Simulation summary

1. methylated a-SiO<sub>2</sub> (SiOCH model) with 2.8 Si-CH<sub>3</sub> and 1.4 OH per nm², RuO4 adsorbed on a full inhibitor layer of butylphosphonic acid (bound by BuPO3H2 + OH* → PC4H10O3* + H2O; 0.7 per nm²), 1.45 nm² cell: rev-vdW-DF2//r²SCAN+rVV10 (remark: not checked against measurements; one patch of a glass that a learned potential made; the slab may have a lower form) molecular adsorption energy (negative if bound) -0.32 eV